Within hybrid DFT (HSE06), La substituting for Hf in baddeleyite-type HfO<sub>2</sub> (charge +2, spin 3/2, about C1 symmetry, nucleus: O with 2 Hf at 2.05 to 2.22 Å, 1 O at 2.31 Å and 1 La at 2.35 Å, 5.96 Å from the atom with the most spin, mean of 2 alike) (remark: a lower, rearranged state exists) is found to have a net p spin on the atom (in its PAW sphere) of 0.432 electrons.
Within hybrid DFT (HSE06), a pair made of C substituting for O and a vacancy on the O sublattice in ordered Hf<sub>0.5</sub>Zr<sub>0.5</sub>O<sub>2</sub> (Pc) (polar orthorhombic phase, Hf and Zr in alternate (001) planes, charge +1, spin 1/2, on the O site with 2 Hf and 2 Zr at a mean 2.19 Å and the O site with 2 Hf and 2 Zr at a mean 2.19 Å, about C1 symmetry, nucleus: O with 2 Hf at 2.04 to 2.13 Å and 1 Zr at 2.14 Å, 2.84 Å from the atom with the most spin) (remark: this charge is never the stable one) is found to have a net p spin on the atom (in its PAW sphere) of 0.026 electrons.